First-principles data

When Fe7Ca2O12 [C2/m, No. 12] is calculated with r²SCAN+U (remark: the magnetic order is undecided), the net magnetic moment is 0.00 μB/atom.
When In4AsP3 [Amm2] is calculated with HSE, the calculated band gap is 1.11 eV.
When Nb(BF4)F4 [Cmcm] is calculated with r²SCAN, the calculated band gap is 5.42 eV.
When Ru4Y5C8I2 [C2/m, No. 12] is calculated with GGA-PBE, the formation energy is -0.35 eV/atom.
We ran GGA-PBE on defect chalcopyrite Ga2CdSe4 [I-4, No. 82] and found that its calculated least direct gap is 1.34 eV. As measured, Ga2CdSe4 (I-4) has a smallest direct gap of 2.5 eV (direct, photoconductivity).
When MgSiSe3 [P42/mnm, No. 136] is calculated with HSE, the calculated least direct gap is 3.36 eV.
We ran r²SCAN on In2CdHf4 [Cmmm, No. 65] and found that its density is 11.76 g/cm³, its energy above competing phases is 37 meV/atom, its cohesive energy is 4.63 eV/atom and its states at Fermi level is 0.59 per eV per atom.
When ZnCa2Ge [Amm2, No. 38] is calculated with r²SCAN, the calculated band gap is 0.00 eV.
We ran r²SCAN on Pd2Fe2RbAs2 [C2/m, No. 12] and found that its net magnetic moment is 0.00 μB/atom.
When GaPdMn [P63/mmc, No. 194] is calculated with r²SCAN, the volume is 15.1 Å³/atom.
We ran r²SCAN+rVV10 on PaOF3 [Cc] and found that its volume is 12.8 Å³/atom.
When MnNiS4 [P21/c, No. 14] is calculated with r²SCAN, the density is 3.97 g/cm³, the energy above competing phases is 52 meV/atom, the cohesive energy is 3.84 eV/atom and the states at Fermi level is 0.14 per eV per atom.
We ran r²SCAN on Cu2GeSe3 [P31m, No. 157] and found that its net magnetic moment is 0.00 μB/atom.
When MoK2Br2Cl4 [I4/m, No. 87] is calculated with r²SCAN+U+rVV10, the formation energy is -1.55 eV/atom.
When NiCo3Fe4 [R-3m, No. 166] (transition: Curie) is calculated with GGA-PBE, the energy of disordered spins above the order is 210 meV per spin, the share of their size that disordered spins keep is 87 % and the change of pressure as the spins disorder is -1.4 GPa.
We ran r²SCAN on Sc2ON [I41/amd, No. 141] and found that its formation energy is -2.76 eV/atom.